Computed values

| formula | symmetry | system | functional | result |
|---|---|---|---|---|
| barium silver scandium telluride (BaAgScTe3) | Cmcm | temperature: 600, bands: hse06, carriers: electrons, doping: 19 | AMSET without the carriers' screening of phonons (r2SCAN's bands fitted to HSE06's, with spin-orbit coupling) | Seebeck coefficient calculated with AMSET at 600 K and an electron concentration of 10¹⁹ cm⁻³ -347 μV/K; n-type PF_max at 600 K calculated with AMSET 4.2 μW/(cm K²); (S²σ)_max along the best-performing axis (n-type, T = 600 K, AMSET) 10.5 μW/(cm K²); AMSET n-type PF_best/PF_worst at 600 K and the optimal doping for the best axis 16.7; maximum n-type thermoelectric figure of merit at 600 K for an assumed κ_L 0.21 |
| ordered Ga0.5Al0.5Te | R3m | temperature: 600, bands: hse06, carriers: electrons, doping: 19 | AMSET without the carriers' screening of phonons (r2SCAN's bands fitted to HSE06's, with spin-orbit coupling) | Seebeck coefficient calculated with AMSET at 600 K and an electron concentration of 10¹⁹ cm⁻³ -330 μV/K; n-type PF_max at 600 K calculated with AMSET 26.0 μW/(cm K²); (S²σ)_max along the best-performing axis (n-type, T = 600 K, AMSET) 30.8 μW/(cm K²); AMSET n-type PF_best/PF_worst at 600 K and the optimal doping for the best axis 2.2; maximum n-type thermoelectric figure of merit at 600 K for an assumed κ_L 0.93 |
| Tl3AlSi2Te6 | P-31c | temperature: 600, bands: hse06, carriers: electrons, doping: 19 | AMSET without the carriers' screening of phonons (r2SCAN's bands fitted to HSE06's, with spin-orbit coupling) | Seebeck coefficient calculated with AMSET at 600 K and an electron concentration of 10¹⁹ cm⁻³ -447 μV/K; n-type PF_max at 600 K calculated with AMSET 6.8 μW/(cm K²); (S²σ)_max along the best-performing axis (n-type, T = 600 K, AMSET) 8.7 μW/(cm K²); AMSET n-type PF_best/PF_worst at 600 K and the optimal doping for the best axis 2.8; maximum n-type thermoelectric figure of merit at 600 K for an assumed κ_L 0.36 |
| tetragonal thallium indium ditelluride | I4/mcm | temperature: 600, bands: hse06, carriers: electrons, doping: 19 | AMSET without the carriers' screening of phonons (r2SCAN's bands fitted to HSE06's, with spin-orbit coupling) | Seebeck coefficient calculated with AMSET at 600 K and an electron concentration of 10¹⁹ cm⁻³ -389 μV/K; n-type PF_max at 600 K calculated with AMSET 18.1 μW/(cm K²); (S²σ)_max along the best-performing axis (n-type, T = 600 K, AMSET) 24.3 μW/(cm K²); AMSET n-type PF_best/PF_worst at 600 K and the optimal doping for the best axis 1.6; maximum n-type thermoelectric figure of merit at 600 K for an assumed κ_L 0.68 |
| CuCdAuSiTe4 | Pc | - | AMSET without the carriers' screening of phonons (r2SCAN's bands fitted to HSE06's, with spin-orbit coupling) | Seebeck coefficient calculated with AMSET at 600 K and an electron concentration of 10¹⁹ cm⁻³ -179 μV/K; inverse electron lifetime due to polar phonons in the impurity-free crystal at 600 K 28.5 per ps |
| Sn3TeSe2 | Pnma | temperature: 600, bands: hse06, carriers: electrons, doping: 19 | AMSET without the carriers' screening of phonons (r2SCAN's bands fitted to HSE06's, with spin-orbit coupling) | Seebeck coefficient calculated with AMSET at 600 K and an electron concentration of 10¹⁹ cm⁻³ -367 μV/K |
| ordered Sn0.5Ge0.5S | P21/m | temperature: 600, bands: hse06, carriers: electrons, doping: 19 | AMSET without the carriers' screening of phonons (r2SCAN's bands fitted to HSE06's, with spin-orbit coupling) | Seebeck coefficient calculated with AMSET at 600 K and an electron concentration of 10¹⁹ cm⁻³ -345 μV/K; n-type PF_max at 600 K calculated with AMSET 16.6 μW/(cm K²); (S²σ)_max along the best-performing axis (n-type, T = 600 K, AMSET) 27.0 μW/(cm K²); AMSET n-type PF_best/PF_worst at 600 K and the optimal doping for the best axis 1.9; maximum n-type thermoelectric figure of merit at 600 K for an assumed κ_L 0.59 |
| lead magnesium selenide (Pb4MgSe5) | I4 | temperature: 600, bands: hse06, carriers: electrons, doping: 19 | AMSET without the carriers' screening of phonons (r2SCAN's bands fitted to HSE06's, with spin-orbit coupling) | Seebeck coefficient calculated with AMSET at 600 K and an electron concentration of 10¹⁹ cm⁻³ -304 μV/K; n-type PF_max at 600 K calculated with AMSET 13.1 μW/(cm K²); (S²σ)_max along the best-performing axis (n-type, T = 600 K, AMSET) 19.1 μW/(cm K²); AMSET n-type PF_best/PF_worst at 600 K and the optimal doping for the best axis 1.9; maximum n-type thermoelectric figure of merit at 600 K for an assumed κ_L 0.55 |
| zinc antimonide (ZnSb2) | P41212 | temperature: 600, carriers: electrons, doping: 19 | AMSET, without screening, in r2SCAN with spin-orbit coupling | Seebeck coefficient calculated with AMSET at 600 K and an electron concentration of 10¹⁹ cm⁻³ -473 μV/K |
| ScInSe2 | R-3m | temperature: 600, bands: hse06, carriers: electrons, doping: 19 | AMSET without the carriers' screening of phonons (r2SCAN's bands fitted to HSE06's, with spin-orbit coupling) | Seebeck coefficient calculated with AMSET at 600 K and an electron concentration of 10¹⁹ cm⁻³ -433 μV/K; n-type PF_max at 600 K calculated with AMSET 13.7 μW/(cm K²); (S²σ)_max along the best-performing axis (n-type, T = 600 K, AMSET) 19.5 μW/(cm K²); AMSET n-type PF_best/PF_worst at 600 K and the optimal doping for the best axis 6.0; maximum n-type thermoelectric figure of merit at 600 K for an assumed κ_L 0.52 |
| potassium tin antimonide (KSnSb) | P3m1 | temperature: 600, bands: hse06, carriers: electrons, doping: 19 | AMSET without the carriers' screening of phonons (r2SCAN's bands fitted to HSE06's, with spin-orbit coupling) | Seebeck coefficient calculated with AMSET at 600 K and an electron concentration of 10¹⁹ cm⁻³ -340 μV/K; n-type PF_max at 600 K calculated with AMSET 37.9 μW/(cm K²); (S²σ)_max along the best-performing axis (n-type, T = 600 K, AMSET) 44.4 μW/(cm K²); AMSET n-type PF_best/PF_worst at 600 K and the optimal doping for the best axis 1.8; maximum n-type thermoelectric figure of merit at 600 K for an assumed κ_L 1.16 |
| In2Se3 (indium(III) selenide) | C2 | temperature: 600, bands: hse06, carriers: electrons, doping: 19 | AMSET without the carriers' screening of phonons (r2SCAN's bands fitted to HSE06's, with spin-orbit coupling) | Seebeck coefficient calculated with AMSET at 600 K and an electron concentration of 10¹⁹ cm⁻³ -358 μV/K; n-type PF_max at 600 K calculated with AMSET 9.8 μW/(cm K²); (S²σ)_max along the best-performing axis (n-type, T = 600 K, AMSET) 12.0 μW/(cm K²); AMSET n-type PF_best/PF_worst at 600 K and the optimal doping for the best axis 1.5; maximum n-type thermoelectric figure of merit at 600 K for an assumed κ_L 0.41 |